{"formula": "gas-phase ligand-exchange reaction SiH3N(CH3)2 + SiF4 → SiH2FN(CH3)2 + SiHF3", "xc": "transition-state theory with Eckart tunneling on CCSD(T)//ωB97X-D3(BJ)", "remark": "not checked against measurements", "log10 of the rate constant in cm³ molecule⁻¹ s⁻¹ (100 °C, high-pressure limit)": -35.2, "log10 of the rate constant in cm³ molecule⁻¹ s⁻¹ (200 °C, high-pressure limit)": -30.8, "log10 of the rate constant in cm³ molecule⁻¹ s⁻¹ (300 °C, high-pressure limit)": -28.0, "log10 of the rate constant in cm³ molecule⁻¹ s⁻¹ (400 °C, high-pressure limit)": -26.0}